With PBEsol, we obtain for hcp La [P6_3/mmc, no. 194] a bulk modulus of 26 GPa. As measured, La (dhcp, P63/mmc) has a bulk modulus of 24.3 GPa.
With PET-OMAD-S (machine-learned potential), we obtain for AuGaO2 [R-3m, no. 166] a bulk modulus of 167 GPa.
With PBE+D3(BJ), we obtain for wurtzite CdS a bulk modulus of 58 GPa. Measurements on CdS (P63mc) find a bulk modulus of 59 GPa (hexagonal, polycrystal, 293 K).
With PBEsol, we obtain for NaCl-type AgCl a bulk modulus of 57 GPa. Measurements on it find a bulk modulus of 43.9 GPa.
Calculations on cubic BAs [F-43m, no. 216] (at 6 GPa) with PBE yield a bulk modulus of 156 GPa. As measured, BAs (cubic, F-43m) at ambient pressure has a bulk modulus of 148 GPa.
With PBEsol, we obtain for InGaN2 [R-3m, no. 166] a bulk modulus of 199 GPa.
With WC, we obtain for AlGa2 [Fm-3m, no. 225] a bulk modulus of 60 GPa.
With r2SCAN, we obtain for RuAgPt2 [P3m1, no. 156] a bulk modulus of 219 GPa.